DFT results

amorphous In-Ga-Zn-O (In:Ga:Zn = 2:1:1), O atom (bonded to 3 In and 1 Ga; 3.95 Å from the defect) at interstitial H (charge -1; as a hydroxyl; nearest metals Zn at 2.6 Å, Ga at 2.7 Å, In at 2.7 Å, In at 2.7 Å and Zn at 3.1 Å); HSE06 on r2SCAN geometries (remark: such values missed their lab check; a learned potential made the glass; it may ionize in a larger cell; metals trap two of the electrons, and in HSE06 such forms are almost never as stable as charge +1); ¹⁷O NMR quadrupolar coupling parameter C_Q: -2.72 MHz
monoclinic ZrO2 (P2_1/c, #14), F–Cl defect pair (F_i–Cl_O), minimum-energy configuration at every charge state; HSE06 (remark: not checked against measurements); (0/−) defect level above the top of the valence band: 5.01 eV; rate of change with pressure of ET − EV for the (0/-1) level: 12 meV/GPa; pressure coefficient of EC − ε(0/-1): -15 meV/GPa
amorphous oxide of In and Ga in the atomic ratio 1:1, O atom (bonded to 1 In and 2 Ga at 1.87 to 2.14 Å), pristine, quenched model 7; r2SCAN with semicore states (remark: such values missed their lab check; a learned potential made the glass); ¹⁷O NMR quadrupolar coupling parameter C_Q: 3.73 MHz
α-cristobalite SiO2(101) with 4.9 Q3 silanols (single Si-OH) per nm², reaction O-Ru(C5H5)* + O3 → O-Ru(C5H5O3)* (oxidant's insertion; following O-H* + RuCp2 → O-Ru(C5H5)* + CpH; the grafted Ru is bonded to one O and one OH of the surface), 1.63 nm² surface cell; transition-state theory on r2SCAN+rVV10 (remark: not checked against measurements; a barrierless path may exist; a spin crossing wasn't calculated; its electronic state is in doubt; one determinant describes ozone poorly; the surface has already gained unpaired spins); common logarithm of the rate constant in s⁻¹ for the adsorbed reactant to cross the barrier at 100 °C: 2.8; common logarithm of the rate constant in s⁻¹ for the adsorbed reactant to cross the barrier at 200 °C: 5.0; common logarithm of the rate constant in s⁻¹ for the adsorbed reactant to cross the barrier at 300 °C: 6.5; common logarithm of the rate constant in s⁻¹ for the adsorbed reactant to cross the barrier at 400 °C: 7.5
amorphous In-Ga-Zn-O (In:Ga:Zn = 10:1:1), O atom (bonded to 4 In; 3.85 Å from the defect) at an O vacancy holding one H (charge -1; as H on metal; the missing O was bonded to 4 In; nearest metals In at 1.7 Å, In at 1.9 Å, In at 2.6 Å, In at 2.6 Å and In at 4.0 Å); r²SCAN (remark: not checked against measurements; a learned potential made the glass; it may ionize in a larger cell; metals trap two of the electrons, and in HSE06 such forms are almost never as stable as charge +1; without the cell's charged background, about 0.2 eV higher per unit of positive charge; with the core hole its sign may differ); O 1s binding energy shift in the initial-state approximation, relative to the O mean in the pristine film: 0.30 eV; ΔEB(O 1s, initial state) with respect to the same site in the defect-free cell: -0.18 eV
threefold-coordinated Si atom with one dangling bond and three O neighbours, near the interface between SiO2 and Si0.5Ge0.5(001) strained to the Si lattice, 3.6 Å into the amorphous SiO2 from interface 2, total charge 0, reaction: Si-F + H2O → Si-OH + HF; r²SCAN (remark: one path at one site in one model; not checked against measurements); initial-state energy EIS referenced to the isolated neutral passivated dangling bond and H2O(g): -0.26 eV; energy at the top of the reaction barrier, taking the isolated uncharged passivated site plus H2O in vacuum as zero: 1.02 eV
2H-AlN, Cr on the Al site (Cr_Al), charge -1, spin 2, about C3v symmetry, nucleus: Cr with 4 N at 2.03 to 2.07 Å, part of the defect and with the most spin; PBEsol on HSE06 geometries (remark: transition-metal guests' couplings missed their lab check; the orbital term is left out, and may be large); A_iso(⁵³Cr): 18.8 MHz; anisotropic hyperfine constant b of ⁵³Cr (A∥ = a + 2b): 5.78 MHz
WC (P-6m2), randomly placed Ru atoms on W sites, 11.8 per 100 lattice sites, or 24% of the W sites; PBEsol; rms displacement u_rms of atoms from their lattice sites: 0.02 Å; largest principal lattice strain in any cell vs. the perfect crystal at the same volume (±2 points): 0.3 %
Al/Rh(110) (single adatom); PBEsol; adatom–surface-atom exchange energy: 0.048 eV
(2×1)-reconstructed Si(100) surface with one Si–OH and one Si–H per dimer, all Si–OH on the same side of the row, surface Si atom (bonded to H and 2 Si, and to C of the adsorbate; 1.4 Å below the adsorbate-free surface's top heavy atom) beside reacted NiCp2 (inserted into a surface Si-Si bond), surface coverage 0.85 nm⁻²; r2SCAN+rVV10 (remark: the surface is metastable, as it has a lower form; other products may be lower); bond distance R(Si–H): 1.50 Å; shortest Si–Si bond length: 2.34 Å; d_max(Si–Si): 2.35 Å; Si(surface)-C(adsorbate) bond distance: 1.92 Å
zinc-blende AlP (F-43m), Ru on Al's site, charge +1, no free-carrier scattering, 1e20 defects/cm³; HSE06 (partly with r2SCAN force constants) + T-matrix and Boltzmann transport (remark: the same calculation in r2SCAN missed its lab check on dopants that give free carriers; the defect's scattering is probably a little low); κ_lat at 300 K with the defect modeled as a pure force-constant perturbation: 88.6 W/m-K
reaction Al(CH3CH(CH2)CH3)2(Me-amd)* → Al(CH3CH(CH2)CH3)2* + Me-amd* on Al/Cu-terminated η2-CuAl(001) (axes b < c < a), Me-amd: N,N'-dimethylacetamidinate; RPBE//rev-vdW-DF2 (remark: no saddle, as the path falls straight to the products; the top lies below the separated reactants or products); barrier along the proposed path, relative to the gas-phase reactant: 0.05 eV